DFT results

Ag4TeO4S (P213) | HLE16 | computed maximum bandgap in the neighbourhood of the Fermi energy: 1.688 eV | computed energy separation between the highest filled and lowest empty states: 1.688 eV
tetragonal NaSe2 (I-42d), magnesium atom occupying a sodium lattice site (site 1 of 2), site fraction 1/16 | LDA (remark: doubtful: the k-mesh, or the interpolation on it, may be too coarse) | computed maximum bandgap in the neighbourhood of the Fermi energy: 0.662 eV
rhombohedral SrCaPI (R3m) | WC | computed maximum bandgap in the neighbourhood of the Fermi energy: 1.567 eV | computed energy separation between the highest filled and lowest empty states: 1.567 eV
trigonal InGa2P3 (P3m1), silicon atom occupying a gallium lattice site (site 3 of 4), site fraction 1/12 | GGA-PBEsol (remark: doubtful) | computed maximum bandgap in the neighbourhood of the Fermi energy: 0.453 eV
monoclinic InGa5AsSb5 (P2), neutral missing gallium atom (site 2 of 3), periodic cell with 24 atoms | HSE | computed maximum bandgap in the neighbourhood of the Fermi energy: 0.406 eV | computed energy separation between the highest filled and lowest empty states: 0.000 eV
LaCu3S3 (R-3), Y substituting for La, 1 in 4 | HSE | computed maximum bandgap in the neighbourhood of the Fermi energy: 2.233 eV | computed energy separation between the highest filled and lowest empty states: 2.233 eV
triclinic Cd4Sn5GeO16 (P-1), neutral missing oxygen atom (site 4 of 8), periodic cell with 52 atoms | HSE | computed maximum bandgap in the neighbourhood of the Fermi energy: 1.887 eV | computed energy separation between the highest filled and lowest empty states: 1.887 eV
orthorhombic Cs2Sb (Pnma) | GGA-PBEsol | computed maximum bandgap in the neighbourhood of the Fermi energy: 0.310 eV | computed energy separation between the highest filled and lowest empty states: 0.310 eV
monoclinic Ga3PAsSb (Cm), bismuth atom occupying an antimony lattice site (site 2 of 2), x_Bi = 12.5% | r²SCANh (remark: doubtful: the step to a band edge, which was taken from another method's bands, may not hold here) | computed maximum bandgap in the neighbourhood of the Fermi energy: 0.390 eV | computed energy separation between the highest filled and lowest empty states: 0.390 eV
monoclinic Cd3Zn2SSe4 (Cm) | HSE | computed maximum bandgap in the neighbourhood of the Fermi energy: 1.680 eV | computed energy separation between the highest filled and lowest empty states: 1.680 eV
PdSeO3, neutral palladium-on-selenium antisite defect in a sheet, periodic cell with 40 atoms | GGA-PBEsol | computed maximum bandgap in the neighbourhood of the Fermi energy: 0.533 eV | computed energy separation between the highest filled and lowest empty states: 0.533 eV
monoclinic ScCu2InO4 (C2/m) | HISS | computed maximum bandgap in the neighbourhood of the Fermi energy: 3.366 eV | computed energy separation between the highest filled and lowest empty states: 3.366 eV
orthorhombic BaAu2SnS4 (I222), chlorine atom occupying a sulfur lattice site, site fraction 1/16 | DD-r²SCANH (remark: doubtful) | computed maximum bandgap in the neighbourhood of the Fermi energy: 1.382 eV
RbH3O2 (Cc), Se substituting for O (3-fold site), 1 in 12 | r²SCAN | computed maximum bandgap in the neighbourhood of the Fermi energy: 3.178 eV | computed energy separation between the highest filled and lowest empty states: 3.178 eV
SrHfO3 (Cmcm), Ru substituting for Sr (4-fold site), 1 in 8 | DSH (remark: doubtful) | computed maximum bandgap in the neighbourhood of the Fermi energy: 3.663 eV; vs experimental value: undoped SrHfO3 (cubic perovskite, Pm-3m): band gap 6.1 eV
rhombohedral ScZn3GaO6 (R3m), neutral missing oxygen atom (site 1 of 6), periodic cell with 33 atoms | HSE | computed maximum bandgap in the neighbourhood of the Fermi energy: 2.954 eV | computed energy separation between the highest filled and lowest empty states: 2.954 eV
orthorhombic CrAsO4 (Pnma), lead atom occupying a chromium lattice site, site fraction 1/8 | OFR2 (remark: doubtful) | computed maximum bandgap in the neighbourhood of the Fermi energy: 0.440 eV
rhombohedral Sr3InCrO6 (R-3c), silicon atom occupying an indium lattice site, site fraction 1/4 | r²SCAN (remark: not the ground state; doubtful: the moment doesn't fit the electron count, so bands are partly filled on this k-mesh) | computed maximum bandgap in the neighbourhood of the Fermi energy: 1.926 eV | computed energy separation between the highest filled and lowest empty states: 0.000 eV
monoclinic Cd3Zn5S2Te6 (Cm), neutral missing cadmium atom (next to 4 Te), periodic cell with 32 atoms | r²SCAN+D3(BJ) | computed maximum bandgap in the neighbourhood of the Fermi energy: 0.830 eV | computed energy separation between the highest filled and lowest empty states: 0.000 eV
rhombohedral Cs2NaVF6 (R-3m), neutral missing fluorine atom (site 1 of 2), periodic cell with 40 atoms | GGA-PBEsol | computed maximum bandgap in the neighbourhood of the Fermi energy: 0.245 eV | computed energy separation between the highest filled and lowest empty states: 0.000 eV
hexagonal KCrO2 (P63/mmc), neutral missing chromium atom, periodic cell with 32 atoms | HSE (remark: not the ground state) | computed maximum bandgap in the neighbourhood of the Fermi energy: 0.758 eV | computed energy separation between the highest filled and lowest empty states: 0.310 eV | net spin magnetization integrated over the cell: 18 Bohr magnetons | maximum atom-resolved spin moment: 2.652 Bohr magnetons
InSbSe3, lead atom occupying an indium lattice site in a sheet, x_Pb = 25% | HSEsol (remark: doubtful) | computed maximum bandgap in the neighbourhood of the Fermi energy: 0.636 eV | net spin magnetization integrated over the cell: 0.500 Bohr magnetons | maximum atom-resolved spin moment: 0.071 Bohr magnetons
elpasolite-type K2LiFeF6 (Fm-3m), bromine atom occupying a fluorine lattice site, site fraction 1/24 | r²SCAN | computed maximum bandgap in the neighbourhood of the Fermi energy: 2.087 eV | computed energy separation between the highest filled and lowest empty states: 2.087 eV
Sn3S4Se2, neutral Se vacancy in a sheet, 36-atom cell | HSE | computed maximum bandgap in the neighbourhood of the Fermi energy: 1.608 eV | maximum atom-resolved spin moment: 0.059 Bohr magnetons